Simulation summary

PBEsol on HSE06 geometries gives the point defect Ni_Al in w-AlN (charge -1, spin 1, about Cs symmetry, nucleus: Al with 4 N at 1.85 to 1.92 Å, 3.06 Å from the atom with the most spin) a ²⁷Al nuclear quadrupole coupling constant (NQCC) of -4.46 MHz and a net unpaired spin inside the atomic Voronoi polyhedron of 0.004 electrons.

r²SCAN on HSE06 geometries gives a nearest-neighbor Si_Al–Hf_Al pair in α-Al2O3 (charge -1, spin 1/2, about C3 symmetry, nucleus: Al with 6 O at 1.85 to 1.98 Å, 4.69 Å from the atom with the most spin, mean of 3 alike) (remark: this charge is never the stable one) a ²⁷Al nuclear quadrupole coupling constant (NQCC) of 2.19 MHz and a net unpaired spin inside the atomic Voronoi polyhedron of 0.002 electrons.